DFT results

At the PBEsol (partly with r2SCAN force constants) + T-matrix level, Y on C's site in 4H-SiC in P63mc (4H polytype, quasi-cubic (k) C site, charge +3, Y relaxed off the site, like an interstitial beside a vacancy) (remark: not checked against measurements; the defect's scattering is probably a little low; a weak resonance can come from the cell's size; from a small supercell, whose images affect the defect strongly; sensitive to a small gap between the defect's levels) shows a resonant frequency of phonon–defect scattering of 3.5 THz.